First-principles data

optB88-vdW predicts that orthorhombic Ga2STe2 (Imm2) (-1.5% biaxial strain in the (100) plane) has a hole effective mass (harmonic mean over directions) of 0.293 m0.
HSE06 gives NaCaSbCl6 (P312) (remark: doubtful) a hole effective mass (harmonic mean over directions) of 1.762 m0.